{"formula": "orthorhombic Ag3Cu3Sc4", "sg": "Amm2", "xc": "MACE-MPA-0 (machine-learned potential)", "polycrystalline transverse sound velocity [km/s]": 2.367, "θD from elastic constants [K]": 301.0}
{"formula": "orthorhombic GaInZnPd4Sc", "sg": "Immm", "xc": "MACE-MPA-0 (machine-learned potential)", "remark": "doubtful: it relaxed to a cell whose proportions differ from the given one's by over 8%", "polycrystalline transverse sound velocity [km/s]": 1.711, "θD from elastic constants [K]": 227.2}